TM gives a neutral Ni-on-Co antisite (NiCo) (next to 4 B, 3 Co, 5 Fe and 3 Ni) in orthorhombic Fe3Co4NiB4 [#35] (36-atom supercell, elemental reference states) (remark: doubtful: it includes the strain energy of another functional's geometry) a formation energy E_f of 0.12 eV. HSE06 predicts that tetragonal KIn2ClBr2 [#139] has a computed maximum gap around the Fermi energy of 2.254 eV and a computed energy gap between occupied and unoccupied states of 2.254 eV. PBEsol gives the (010) surface of Ti3Pt2NiGe3 [Imm2] (12.3 Å film) an ionization energy of 4.31 eV. r2SCAN gives a (11-20)-oriented rhombohedral V2CGe surface [#160] (film thickness 8.8 Å) a near-Fermi-level density of states (DOS, window half-width ≈ 0.2 eV) of 0.690 states/eV per atom. optPBE-vdW gives LiAgCu4Ga2S8 [Amm2] a near-Fermi-level density of states (DOS, window half-width ≈ 0.4 eV) of 0.631 states/eV per atom. HSE06 predicts that a (110)-oriented cubic lithium magnesium nitride surface [#216] (film thickness 5.3 Å) has an average nearest-neighbor distance ⟨d_NN⟩ of 2.083 Å, a geometric slab thickness excluding atomic radii of 3.907 Å and a minimum interatomic distance of 2.050 Å. BEEF-vdW gives the (11-20) surface of SrMgAgZn [R3m] (7.0 Å film) a near-Fermi-level density of states (DOS, window half-width ≈ 0.2 eV) of 0.548 states/eV per atom. r2SCAN gives Sc on the Cr site (ScCr) in AlB2-type chromium diboride (substitution level 1/8) a near-Fermi-level density of states (DOS, window half-width ≈ 0.4 eV) of 0.356 states/eV per atom, a spin polarization P close to the Fermi level of 58.20 %, a total magnetization of the cell of 13.42 μB and a largest atomic spin magnetic moment of 2.047 μB. SOGGA11 gives Co on the Ga site (CoGa) in chalcopyrite silver gallium telluride (substitution level 1/8) (remark: doubtful: it includes the strain energy of another functional's geometry) a ΔE_sub of 1.18 eV. PBEsol gives Ga on the Ge site (GaGe) in monoclinic Ni5Al2Ge [#12] (substitution level 1/4) a near-Fermi-level density of states (DOS, window half-width ≈ 0.4 eV) of 0.604 states/eV per atom. PBEsol gives a (11-20)-oriented rhombohedral FeCo3Ni4 surface [#160] (film thickness 6.1 Å) a near-Fermi-level density of states (DOS, window half-width ≈ 0.2 eV) of 1.278 states/eV per atom, a spin polarization P close to the Fermi level of -68.87 % and a largest atomic spin magnetic moment of 2.929 μB. r2SCAN predicts that Se on the Te site (SeTe) in kotulskite (palladium monotelluride) [#194] (substitution level 1/16) has a lattice parameter a of 4.161 Å, a unit-cell parameter c of 5.743 Å, a ⟨d_NN⟩ (dopant site, 6-fold coordination) of 2.765 Å and a volumetric strain based on volume per atom of -0.908 %. r2SCAN+D3(BJ)-ATM gives tetragonal Sc5CuZn4 [#123] (remark: doubtful: it includes the strain energy of another functional's geometry) a ΔE_f of -0.40 eV/atom. PBEsol predicts that a (110)-oriented cubic MgRuNiGa surface [#216] (film thickness 8.4 Å) has an E_surf of 1.75 J/m^2. HSE06 predicts that a (110)-oriented slab of Ti4IrCu (≈8 Å thick, Cu → Li substitution at the outermost Cu sites) (remark: doubtful) has a work function Φ of 3.72 eV. LDA gives a (110)-oriented cubic Rh2NiAl surface [#225] (film thickness 8.3 Å) (remark: doubtful: it includes the strain energy of another functional's geometry) an E_surf of 2.51 J/m^2. r2SCAN+rVV10 gives Co2Sb3 [R-3c] an average volume per atom of 18.9 Å³/atom. r2SCAN gives tetragonal Fe5S4 [#87] a magnetization M of 0.86 Bohr magnetons per atom. PET-OMat-S (machine-learned potential) gives BaRh2In [P63/mmc] a stiffness matrix element C44 of 8.23 GPa, a Hill-averaged Poisson ratio of 0.339, a v_L (polycrystal) of 3.488 km s⁻¹, a transverse acoustic velocity v_T in polycrystalline form of 1.723 km s⁻¹ and an elastic Debye temperature θ_D of 192.5 K. PET-OMat-S (machine-learned potential) gives Zn substituting for Mg in MgPt2Ga [I4/mmm] (1 in 8) a ΔE_sub of 0.73 eV. r2SCAN+SOC gives tetragonal Fe2AlSi [#123] a near-Fermi-level density of states (DOS, window half-width ≈ 0.2 eV) of 0.834 states/eV per atom. HSE06 predicts that Pd on the Ir site (PdIr) (site 1 of 3) in orthorhombic La2ScIr4Sb3 [#21] (substitution level 1/12) has a ΔE_sub of -0.42 eV. HSE06+D3(BJ) predicts that a neutral S vacancy (VS) (site 3 of 3) in trigonal TiSn3S6Se2 [#164] (supercell of 36 atoms) (remark: doubtful) has a computed maximum gap around the Fermi energy of 0.693 eV. r2SCAN predicts that a (10-10)-oriented hexagonal Y3NiGa3Sn2 surface [#189] (film thickness 18.7 Å) has a work function Φ of 3.44 eV.